Compound	Case	Method	Mean distance between bonded strontium and carbon atoms [angstrom]	Mean distance between bonded strontium and nitrogen atoms [angstrom]	Nearest C–H distance between neighboring molecules [angstrom]	Nearest C–C distance between neighbouring molecules [angstrom]	Nearest H–H distance between neighbouring molecules [angstrom]
solid Sr(C13H22N)2 (C13H22N has SMILES Cc1c(C)c(CCN(C)C)[c-](C)c1C)	molecular crystal, space group R-3c, 6 formula units per primitive cell, hypothetical packing copied from the Ba analogue	rev-vdW-DF2	2.834	2.772	2.74	3.39	2.29